Q: What does r²SCAN give for neutral v$_{\mathrm{Mo}}$ (site 1 of 2) in Mo$_{2}$VSnS$_{8}$ (P3m1) (36-atom cell, from the pure elements) (remark: doubtful: it includes the strain energy of another functional's geometry)?
A: The defect formation enthalpy ΔH$_{f}$ is 5.9 eV.

Task: estimate the mBEEF result for Lu$_{\mathrm{Sn}}$ in manganese distannide (I4/mcm) (1 in 16) (remark: doubtful: it includes the strain energy of another functional's geometry).
Answer: substitutional energy -1.0 eV

Q: What does HISS give for the (010) surface of KTlCdSnTe4 (I222) (16.8 Å film)?
A: The computed energy band gap is 2.2 eV.

Q: What does HISS give for Fe$_{\mathrm{Al}}$ (site 5 of 7) in WAl$_{4}$ (P1) (1 in 24)?
A: The N(E) within ~0.4 eV of E$_{F}$ is 0.209 states/eV per atom, the spin polarisation in the vicinity of the Fermi level is 9.49 %, the net spin magnetic moment per cell is 3.335 μ_B and the highest spin moment of any atom is 3.352 μ_B.

Q: What does HSE06 give for the (101) surface of Rb2ZrCl4Br2 (I4/m) (11.9 Å film)?
A: The ionization potential (IP) is 7.5 eV.

Q: What does HSE06 give for Pb$_{\mathrm{Ag}}$ in TiMo$_{5}$IrAg (Pmm2) (1 in 4)?
A: The substitutional energy is -0.1 eV.

Task: estimate the PET-OMat-S+D3(BJ) (machine-learned potential) result for a (010)-oriented surface of GaAlS$_{2}$Se (Cm) (9.3 Å film) (remark: doubtful: the cells may differ in a second way, such as a distortion that only some of them made, so their differences needn't come from the stated change).
Answer: surface energy γ 0.6 J m⁻²

Q: What does r²SCAN give for Sn$_{\mathrm{Mg}}$ in Ba$_{2}$MgGa$_{7}$ (P$\bar{4}$m2) (1 in 4)?
A: The lattice parameter along the a axis is 4.579 Å, the cell length c is 11.02 Å, the mean dopant–neighbour distance over the 4 closest atoms is 2.778 Å and the relative change in volume per atom is 0.600 %.

Task: estimate the r²SCAN result for neutral V$_{\mathrm{Ir}}$ in Ir$_{2}$AuZn$_{3}$ (Cmmm) (24-atom cell) (remark: doubtful: the result may have an error that comes from the set-up or the analysis).
Answer: average nearest-neighbor outward relaxation at the defect site -0.048 Å

Q: What does PBEsol give for neutral B$_{\mathrm{i}}$ in TiRuO$_{3}$ (R$\bar{3}$) (40-atom cell, from the pure elements)?
A: The defect formation enthalpy ΔH$_{f}$ is 1.4 eV.

Q: What does HSE06 give for a neutral F vacancy (site 1 of 2) in BaInVF6 (P3m1) (27-atom cell, from the pure elements) (remark: doubtful: it includes the strain energy of another functional's geometry)?
A: The defect formation enthalpy ΔH$_{f}$ is 5.2 eV.

Q: What does HSE06 give for Li6Sn2SiF18 (P3)?
A: The formation energy referenced to the P321 phases of Li$_{2}$SnF$_{6}$ and Li$_{2}$SiF$_{6}$ is 5.612 meV/atom.